Simulation summary

When CeVCl6 (cerium vanadium chloride) in C2/m is calculated with r²SCAN+U+rVV10, the total magnetic moment per atom is 0.38 μ_B/atom.

When CoSb2F8 in C2/m is calculated with r²SCAN+U+rVV10, the total magnetic moment per atom is 0.27 μ_B/atom.